First-principles data

Calculations on the reaction O-H* + Ru(acac)2(CO)2 → O-Ru(acac)(CO)2* + Hacac (Ru(acac)2(CO)2 = bis(acetylacetonato)dicarbonylruthenium) at a full inhibitor layer of acetic acid (bound by AcOH + OH* → C2H3O2* + H2O; 3.4 per nm²) on a-SiO2 (4.1 OH/nm²) (surface cell area 1.45 nm²) with ωB97M-V//r2SCAN+rVV10 (remark: not checked against measurements; from a constrained structure, not a true saddle; one patch of a glass that a learned potential made; other bonds change too; the slab has a lower form) yield an apparent activation energy relative to the separated reactants of 1.06 eV and a ΔETS, inhibited minus uninhibited surface, each at its best site of 1.29 eV. With rev-vdW-DF2//r2SCAN+rVV10, we obtain for the reaction Hf(NEtMe)4 → Hf(NEtMe)3* + NEtMe* (Hf(NEtMe)4 = tetrakis(ethylmethylamido)hafnium) at a full inhibitor layer of butylphosphonic acid (bound by BuPO3H2 → PC4H10O3* + ½ H2; 5.7 per nm²) on bare ruthenium(0001) (surface cell area 1.57 nm²) (remark: not checked against measurements; a surface atom is drawn up, over an unknown barrier; the reference layer relaxed to a lower form; the top may be a constrained point on the way into the layer) an apparent activation energy relative to the separated reactants of 6.61 eV and a ΔETS, inhibited minus uninhibited surface, each at its best site of 8.92 eV. With RPBE//r2SCAN+rVV10, we obtain for the reaction APTES → Si(OEt)2(C3H8N)* + OEt* (APTES = (3-aminopropyl)triethoxysilane) on bare tungsten(110) (surface cell area 1.13 nm²) (remark: r2SCAN+rVV10 missed its lab check on barriers) an apparent activation energy relative to the separated reactants of 0.30 eV and a largest barrier from a minimum on the path itself of 0.16 eV. Calculations on the reaction Si-N + NH3 → Si-NH2 + H-N of one molecule with one Si-N bond in Si3N4 with an amorphous structure (representative scissile bond of 1.84 Å, attacked Si center 4-fold coordinated by N, departing N 3-fold by Si, angled 102° and 118° from that bond) with PBE0-D3(BJ) on r2SCAN+rVV10 geometries (remark: barely checked against measurements; a learned potential made the glass; other bonds change too; probably about 0.2 eV too low, to judge by coupled cluster on molecules; the highest of 2 saddles; a higher saddle may lie on the way) yield a saddle-point energy (isolated molecule + pristine glass taken as zero) of 2.04 eV. With ωB97M-V//r2SCAN+rVV10, we obtain for the etch step *Al + *OH + HF(g) + HF(g) → *Al-F + HF(g) + H2O(g) (HF turning OH into H2O, with a second HF as the proton's relay) on a-Al2O3 with 7.2 OH/nm² (1.11 nm² supercell) (remark: not checked against measurements; one patch of a glass that a learned potential made; the surface is metastable, as it has a lower form) an ETS relative to the separated reactants of -1.08 eV, a reverse barrier from the adsorbed products of 0.56 eV and a maximum energy climb along the path through desorption, from any state to a later one of 1.02 eV.